Simulation summary

Ir1 Sb1 Te1 (P2₁3) by r²SCAN+rVV10 → cell volume per atom 22 Å3/atom